Calculated properties

[r2SCAN] tetragonal TiPbO₃ in P4mm, #99, germanium replacing titanium: distance from the Ge atom to its nearest neighbour, O (charge 0) = 1.77 Å, displacement of the Ge atom from the lattice site (charge 0) = 0.03 Å